DFT results

Ge(111) covered by TaAl3 by r2SCAN with HSE06 band edges (remark: this method failed its lab check) => electron barrier 0.71 eV, hole barrier -0.06 eV
Cr(110) on a KCl(001) substrate by r2SCAN+rVV10 with HSE06 band edges => electron barrier 1.53 eV
hexagonal Ti3SiC2(0001) deposited on tetragonal SrHCl(001) by r2SCAN+rVV10 with HSE06 band edges (remark: this method failed a lab check: a barrier's change between two metals on one substrate) => electron barrier 0.76 eV, hole barrier 4.28 eV
TiN(001) on a baddeleyite-type ZrO2(−111) substrate by r2SCAN+rVV10 with HSE06 band edges => electron barrier 1.00 eV; vs experiment: TiN on ZrO2: Schottky barrier for electrons 2 eV (film, in ZrO2/SrO/ZrO2 capacitor stack, approximate, internal photoemission)